Computed values

formula & space group & method & effective mass of electrons [m0] \\
\hline
Na$_2$HfTeO$_6$ & R-3 & DFT (r2SCAN) & 0.52 \\
CaPbTe$_2$ & R-3m & DFT (PBEsol) & 0.18 \\
Ca$_4$NSbTe & Cmcm & SOGGA11 & 0.29 \\
CuGaSTe & I212121 & hybrid DFT (HSE06) & 0.16 \\